We ran r2SCAN on monoclinic CrW2 (C2/m) and found that its average distance from the Cr site to its 8 nearest neighbors is 2.649 Å.